## clean Rh(111), surface Rh atom (bonded to 9 Rh, and to Cl of the adsorbate; 0.1 Å above the adsorbate-free surface's top heavy atom; one of 4 alike) beside intact adsorbed Si2Cl6, surface coverage 1.01 nm⁻²
r2SCAN ΔSCF on r2SCAN+rVV10 geometries results
remark: its lab check passed, but had no case like this; at best metastable, as a reacted form is lower
rhodium 3d5/2 electron binding energy below the Fermi level after calibration against a single experimental peak: 306.90 eV
Rh 3d5/2 relative binding energy (substrate line set to zero): -0.32 eV
initial-state contribution to the substrate-referenced rhodium 3d5/2 binding-energy shift: -0.39 eV
final-state component of the Rh 3d5/2 CLS (referenced to the substrate line): 0.07 eV